Ba (Im-3m), neutral C interstitial, 32-atom cell, from the pure elements
functional: optB88-vdW
remark: doubtful: it includes the strain energy of another functional's geometry
ΔE_f: 1.7 eV